Simulation summary

Calculations on a defect pair of interstitial Ni and N on a lattice site in Si-I (total magnetic moment 0 μB for q = +1 and 1 μB for q = 0, metastable configuration at q = 0) with DFT-r2SCAN yield a mass-weighted displacement ΔQ between the charge states (+1/0) of 2.17 amu^½ Å and a largest displacement of an atom between the charge states (+1/0) of 0.20 Å.
Calculations on Ni_n (n = 6) on bare rutile-phase TiO<sub>2</sub>(110) (no reaction with the surface) with HSE06+D3(BJ)//r2SCAN+rVV10 (remark: the same calculation in r2SCAN+rVV10 missed its lab check; the program warned about an electronic state; depends on the slab's thickness) yield an energy of the heaped or upright form less the flat-lying form of -0.56 eV.
With DFT-r2SCAN, we obtain for Ni replacing Al at the coincidence interface of Al<sub>3</sub>Sc(111) with O-terminated α-quartz SiO<sub>2</sub>(0001) (solute replacing Al, d = 1.4 Å from the interface plane, solute density 1/0.87 nm⁻², coincidence cell 3:4, twist 30°, ε(SiO<sub>2</sub>) = 1.7%, 1.7%) (remark: not checked against measurements; an idealized interface, with no sites tried inside the SiO2; the partner has distorted; a lower structure may exist) a segregation energy from a substitutional site in bulk Al3Sc (negative if bound) of -0.21 eV.
Calculations on an N atom (in C16H41HfN4; bonded to 2 C and Hf; one of 3 alike) of reacted Hf(NEt2)4 (turned into C16H41HfN4 (with H from the slab, on O)) on amorphous Al<sub>2</sub>O<sub>3</sub> surface with OH at an areal density of 7.2 nm⁻² (adsorption density 0.45 nm⁻²) with HSE06 ΔSCF on r2SCAN+rVV10 geometries (remark: not checked against measurements; one small patch, and a learned potential made the glass; the surface is metastable, as it has a lower form; other products may be lower) yield a core-level N 1s binding-energy shift (relative to N bonded to 2 C and Hf in gaseous Hf(NEt2)4) of -0.32 eV.
With DFT-PBEsol, we obtain for the band of the bend of OH bonded to Ga and In (the highest in wavenumber of 4 such; one mode per cell) at the reacting site after the step O-H* + O-WF5* → (O)2WF4* + HF (earlier: WF6 binds at O-H and loses F as HF) on a-InGaZnO<sub>4</sub> with 6.9 surface OH sites per nm² (lateral cell size 1.2 nm²) (remark: not checked against measurements; one small patch, and a learned potential made the glass; the product may have lower forms; rough, from few k-points) an infrared intensity (per cell, summed over both in-plane directions) of 120 km/mol.
With PBEsol on HSE06 geometries, we obtain for Nb replacing Ga in α-GaN (charge 0, spin 1, about C3v symmetry, nucleus: Nb with 4 N at 2.06 to 2.16 Å, part of the defect and with the most spin) (remark: transition-metal guests' couplings missed their lab check; the orbital term is left out, and may be large) an axial ⁹³Nb hyperfine coupling b (A∥ = a + 2b) of 22.0 MHz.
Calculations on C<sub>2</sub>H<sub>5</sub> adsorbed on Ir(111) precovered with 1.9 hfac per nm² (1.61 nm² cell, hfac: hexafluoroacetylacetonate) with r2SCAN+rVV10//rev-vdW-DF2 (remark: the same calculation in rev-vdW-DF2 missed its lab check on clean surfaces) yield a formation energy (against CH4(g) and H2(g)) of 0.78 eV.
With DFT-r2SCAN, we obtain for a Ga atom (bonded to 4 O; 3.86 Å from the defect) at an O vacancy (charge 0; the missing O was bonded to 3 Ga; nearest metals Ga at 1.4 Å, Ga at 1.5 Å, Ga at 2.3 Å, Ga at 3.3 Å and Ga at 3.3 Å) in Ga<sub>2</sub>O<sub>3</sub> (amorphous) (remark: such values missed their lab check; a learned potential made the glass) a quadrupole coupling C_Q of ⁷¹Ga of -19.9 MHz and a field-gradient asymmetry η of 0.14.
Calculations on an O atom (bonded to 1 In, 1 Ga and 1 Zn; to 1 In, 1 Ga and 2 Zn without the defect; 2.54 Å from the defect) at an O vacancy (charge 0; the missing O was bonded to 2 In, 1 Ga and 1 Zn; nearest metals Ga at 1.6 Å, In at 1.9 Å, Zn at 2.3 Å, In at 2.7 Å and Ga at 3.0 Å) in amorphous 1:1:2 indium-gallium-zinc oxide with DFT-r2SCAN (remark: such values missed their lab check; a learned potential made the glass; includes a lasting rearrangement of the glass) yield a quadrupole coupling C_Q of ¹⁷O of 5.23 MHz and a field-gradient asymmetry η of 0.41.
With RPBE on r2SCAN+rVV10 geometries, we obtain for a short-circuited TiN(111)/Hf<sub>0.5</sub>Zr<sub>0.5</sub>O<sub>2</sub>(001)/TiN(111) capacitor with a polar Pca2_1 film and Ti-terminated electrodes (8 cation planes thick, ordered alloy, rock-salt TiN strained to fit the film, abrupt single-domain model, polarization counted from cubic fluorite, with Sc in place of all the outermost cations and 1/2 O removed for each outermost cation at its top interface, polarized toward the top interface) (remark: the same calculation in HSE06 missed its lab check; electrons in the film probably pin an interface's barrier; the film became distorted at an interface) an electron barrier (interface that the polarization points away from) of 0.73 eV, an electron barrier (interface that the polarization points toward) of 0.33 eV, a hole barrier (interface that the polarization points away from) of 3.41 eV and a hole barrier (interface that the polarization points toward) of 3.81 eV.
With r2SCAN+rVV10, we obtain for the reaction C3H8(g) → CH(CH3)2* + H* (dissociative adsorption; CH(CH3)2 goes to the Al atom and H to the N atom) at two bonded surface atoms (bare Al and bare N) on clean (11-20) AlN (periodic cell with a 1.07 nm² cross section) (remark: charges from the smooth valence density) a Bader charge of the reacting N atom at the transition state of -2.17 e, a Bader charge of the reacting Al atom at the transition state of 2.39 e, a Bader charge of the reacting C atom at the transition state of -0.50 e and a Bader charge of the reacting H atom at the transition state of 0.31 e.
With r2SCAN+rVV10, we obtain for wurtzite GaN with Zn on 16.7% of the cation sites and Si on 16.7% of the cation sites ((0001) film at +2% biaxial strain, one quasi-random Ga32Zn8Si8N48 cell, lowest unconstrained path found for polarization reversal in 48 formula units) (remark: not checked against measurements) a switching barrier of 99.3 meV per formula unit.
Calculations on a gain peak (mostly the O-H stretch of weakly hydrogen-bonded OH bonded to Si) in the infrared difference spectrum (after less before, reacting groups only, field normal to the surface, 20 cm-1 line width) of the step O-SiMe3* + ZrCl4 → O-ZrCl3* + SiMe3Cl (earlier: SiMe3(NMe2) binds at O-H and loses NMe2 as HNMe2) on α-cristobalite SiO2(101) with 4.9 single silanols per nm² (1.6 nm² cell) with r2SCAN+rVV10 (remark: such values missed their lab check in r2SCAN+rVV10; the product may have lower forms) yield a harmonic wavenumber of 3775 cm-1.
Calculations on the solution reaction H<sub>2</sub>O<sub>2</sub> + In(NH<sub>2</sub>)<sub>2</sub>(NH<sub>3</sub>)(NHIn(NH<sub>2</sub>)<sub>2</sub>(NH<sub>3</sub>)) → In(NH<sub>2</sub>)<sub>2</sub>(NH<sub>3</sub>)(OOH) + In(NH<sub>2</sub>)<sub>3</sub>(NH<sub>3</sub>) (solvent: water) (undissociated solutes at 1 mol L⁻¹ in pure water, no explicit solvent molecules) with ωB97M-V/C-PCM//B3LYP-D4 (remark: checked against only a few measurements) yield a Gibbs energy of reaction at 25 °C of -19.8 kJ/mol.
Calculations on diffusion of the interstitial O along the metastable form of the coincidence interface of Al3Sc(111) with N-terminated wurtzite AlN(000-1) (4:13 heterointerface supercell, azimuthal angle 13.9°, misfit strain of 3.2% and 3.2% accommodated in AlN) with RPBE (remark: the same calculation in r2SCAN missed its lab check; an idealized interface; the clean interface may be only metastable) yield a segregation energy from the same defect in bulk Al3Sc (negative if bound) of -1.91 eV.
With transition-state theory on PBEsol with r2SCAN+rVV10's prefactor, we obtain for a single Mn adatom at an A step (with a square microfacet) of Al(111) (remark: the same calculation in r2SCAN+rVV10 missed its lab check on barriers; the adatom is metastable, as it's lower once it enters or rearranges the surface; the prefactor is assumed, and may be tenfold off; only a scale, as the barrier is under 3 kT) a rate per path of descending the step by exchange (100 °C) of 1.9e+11 s⁻¹, a rate per path of descending the step by exchange (250 °C) of 3.8e+11 s⁻¹ and a rate per path of descending the step by exchange (400 °C) of 5.6e+11 s⁻¹.